Computed values

Formula & Case & Method & Remark & QCC C_Q for Zn-67 [MHz] \\
\hline
a-In–Ga–Zn–O with cation ratio In:Ga:Zn = 4:1:1 & Zn atom (bonded to 4 O and 1 H; to 5 O without the defect; 2.19 Å from the defect) at an O vacancy holding one H (charge +1; as H on metal; the missing O was bonded to 2 In, 1 Ga and 1 Zn; nearest metals Ga at 2.0 Å, Zn at 2.2 Å, In at 2.4 Å, In at 2.6 Å and In at 2.8 Å) & HSE06 on r²SCAN geometries & such values missed their lab check; a learned potential made the glass; the sign means little, as η is near 1 & -21.3 \\